| formula | system | theory | remark | vacuum-to-vacuum electrostatic potential step (top minus bottom) [V] |
|---|---|---|---|---|
| 2D heterojunction of monolayer ZrSe2 and polar α-In2Se3-structured monolayer Al2Se3 | 1×1/1×1 stacking, polar layer strained to match, polarization pointing toward ZrSe2 on its tetrahedral side | optB86b-vdW | not checked against measurements; rough, as the gap is nearly or fully closed | 1.273 |